First-principles data

Compound  Symmetry  Functional  Remark  Energy of mixing from NiCu2Sn4 and NiCu2Sb4 in the R-3m structure [meV/atom]
Ni2Cu4Sn7Sb (nickel copper tin antimonide)  Pm  r2SCAN  doubtful: it includes the strain energy of another functional's geometry  6.625